Simulation summary

With rev-vdW-DF2, we obtain for Al(Me-amd)(CH3)* → Al(Me-amd)* + CH3* on the Al/Ir-terminated IrAl(110) surface (Me-amd: N,N'-dimethylacetamidinate) (remark: this method puts whole depositions too far uphill) a ΔE of reaction with adsorbates at infinite separation of -0.12 eV. Calculations on the surface reaction Al(C2H5)2Cl_ads → Al(C2H5)2_ads + Cl_ads on CoAl(110), Al/Co termination with r²SCAN+rVV10//rev-vdW-DF2 (remark: this method puts whole depositions too far uphill; the slab's lower magnetic state isn't used) yield a ΔE of reaction with adsorbates at infinite separation of -0.50 eV. Calculations on the reaction [CH2O]* + Mo(NtBu)2(NMe2)2 → NMe2* + [CH2O]Mo(NtBu)2(NMe2)* (Mo(NtBu)2(NMe2)2 = bis(tert-butylimido)bis(dimethylamido)molybdenum) at a full inhibitor layer of trimethoxy(propyl)silane (bound by Si(nPr)(OMe)3 → SiC5H13O2* + CH2O* + ½ H2; 2.0 per nm²), less one molecule per cell, on bare W(110) surface (A = 1.48 nm² per cell) with rev-vdW-DF2//r²SCAN+rVV10 (remark: not checked against measurements; the reference layer relaxed to a lower form) yield an energy change of reaction from isolated reactants to adsorbed products of -1.40 eV. With RPBE//rev-vdW-DF2, we obtain for the reaction CH3CH2CH2CH* → CH3CH2CH2C* + H* on Ir(111) (remark: not checked against measurements) a ΔE of reaction with adsorbates at infinite separation of -0.95 eV. With rev-vdW-DF2//r²SCAN+rVV10, we obtain for the reaction Hhfac → C5HF6O2* + H* (by C-H scission; Hhfac = hexafluoroacetylacetone (enol)) on bare Cu(111) surface (A = 0.88 nm² per cell) (remark: not checked against measurements) an energy change of reaction from isolated reactants to adsorbed products of 0.27 eV. With r²SCAN+rVV10, we obtain for the reaction O-H* + Ta(NMe2)5 → O-Ta(NMe2)4* + HNMe2 (Ta(NMe2)5 = pentakis(dimethylamido)tantalum) on methylated amorphous SiO2 with 2.8 Si-CH3/nm² and 1.4 OH/nm² (model of SiOCH) (A = 1.45 nm² per cell) (remark: not checked against measurements; one patch of a glass that a learned potential made; the slab may have a lower form) an energy change of reaction from isolated reactants to adsorbed products of -1.71 eV, a reaction energy including product desorption, relative to the separated reactants of -1.38 eV and an energy cost of desorbing the volatile by-product of 0.32 eV. With HSE06-D3(BJ)//r²SCAN+rVV10, we obtain for the reaction [C2H3O2]* + Hf(MeCp)2Me2 → Me* + [C2H3O2]Hf(MeCp)2Me (Hf(MeCp)2Me2 = dimethylbis(methylcyclopentadienyl)hafnium) at a full inhibitor layer of acetic acid (bound by AcOH + NH2* → C2H3O2* + NH3; 4.3 per nm²) on amorphous Si3N4 with 4.3 NH2 and 4.3 NH per nm² (1.16 nm² cell) (remark: not checked against measurements; its edge-sharing tetrahedra may be unusually reactive; one patch of a glass that a learned potential made; the slab has a lower form) an energy change of reaction from isolated reactants to adsorbed products of -1.61 eV and a reaction energy including product desorption, relative to the separated reactants of -0.65 eV. Calculations on SiCl3OCH3(a) → CH3O(a) + SiCl3(a) at the Si-terminated NbSi2(10-12) surface with RPBE//rev-vdW-DF2 (remark: not checked against measurements) yield a ΔE of reaction with adsorbates at infinite separation of -0.33 eV. With rev-vdW-DF2, we obtain for the reaction NH3* → NH2* + H* on Al-terminated θ-CuAl2(001) (remark: not checked against measurements) a ΔE of reaction with adsorbates at infinite separation of -0.43 eV. Calculations on the reaction ScCp2* + AlH(CH3)2Cl* → ScHCp2* + Al(CH3)2Cl* on Al/Sc-terminated Al3Sc(111) with r²SCAN+rVV10//rev-vdW-DF2 (remark: this method puts whole depositions too far uphill) yield a ΔE of reaction with adsorbates at infinite separation of -0.20 eV. With r²SCAN+rVV10, we obtain for the reaction Si-F + HCl → Si-Cl + HF of one molecule with one Si-F bond in amorphous Si36F8O68 representing fluorosilicate glass (SiOF) with 7 at.% F (minimum encountered when sampling such bonds) (remark: this method missed its lab check on reaction energies; the glass is a bond-switching model) an overall reaction energy from the separated molecule and glass to the reacted glass and gaseous by-product (negative if exothermic) of 0.46 eV. Calculations on the surface reaction CHCCHC_ads → CCHCC_ads + H_ads on single-crystal Co(0001) with r²SCAN+rVV10//rev-vdW-DF2 (remark: not checked against measurements; its magnetic state may differ from rev-vdW-DF2's) yield a ΔE of reaction with adsorbates at infinite separation of 0.25 eV. Calculations on the surface step RuF* + H* → Ru* + HF* on the Ru(0001) surface with r²SCAN+rVV10//rev-vdW-DF2 (remark: this method puts whole depositions too far uphill) yield a ΔE of reaction with adsorbates at infinite separation of 1.60 eV. With r²SCAN+rVV10, we obtain for the reaction O-H* + TaCl5 → O-TaCl4* + HCl (first ligand exchange) on hydroxylated monoclinic HfO2(001), with 7.6 bridging OH per nm² (1.06 nm² cell) (remark: not checked against measurements; other bonds change too) an E_rxn (separated products vs. separated reactants) of -1.83 eV, a reaction energy ΔE, separated reactants → adsorbed products (before desorption) of -2.37 eV and an energy needed to release the adsorbed product into the gas phase of 0.55 eV. Calculations on the reaction Ti(CH3CH(CH2)CH3)Br3* + H* → TiBr3* + CH3CH(CH3)CH3* on Al-terminated γ-TiAl(110) with optB88-vdW//rev-vdW-DF2 (remark: this method puts whole depositions too far uphill) yield a ΔE of reaction with adsorbates at infinite separation of -0.02 eV. Calculations on the reaction SiH3N(C(CH3)(NCH3))(CH3)* → Me-amd* + SiH3* on Si-terminated CoSi2(111) (Me-amd: N,N'-dimethylacetamidinate) with RPBE//rev-vdW-DF2 (remark: not checked against measurements) yield a ΔE of reaction with adsorbates at infinite separation of -1.04 eV.